Simulation summary

DFT-r2SCAN gives U2Cu4As5 in I4/mmm a barycentre of the filled part of the As 4s band referenced to the Fermi energy of -11.40 eV, a 4p orbital population per As atom (occupied states) of 3.6 and a barycentre of the filled part of the As 4p band referenced to the Fermi energy of -3.63 eV.